First-principles data

At the PBE+D3 level, AlAs3In3P [P3m1] shows a theoretical largest Eg near the Fermi energy of 0.327 eV and a theoretical HOMO-LUMO gap of 0.327 eV. At the DFT (r2SCAN) level, a neutral As vacancy (site 5 of 6) in ordered Ga0.5Al0.5As [P3m1] (36 atoms per supercell) (remark: doubtful: the moment doesn't fit the electron count, so bands are partly filled on this k-mesh) shows a theoretical largest Eg near the Fermi energy of 0.494 eV and a theoretical HOMO-LUMO gap of 0.000 eV.